Within HSE, cubic WNi₄Al (F-43m) (remark: doubtful) is found to have a net spin moment of 0.26 μB per atom.

AlPSnS (P3m1) was studied in HLE16, where its directionally averaged hole effective mass (harmonic mean) equals 0.758 m0.

Within r²SCAN, monoclinic ordered In₀.₈Al₀.₂As (Cm) (-0.75% (100) biaxial strain) is found to have a strain energy per atom of 1.160 meV atom⁻¹ and a mean in-plane stress (negative in compression) of -0.895 GPa.

Within r²SCAN+SOC, TaMnIr2 (P4/mmm) (spins parallel) (remark: doubtful) is found to have a net spin moment of 0.61 μB per atom.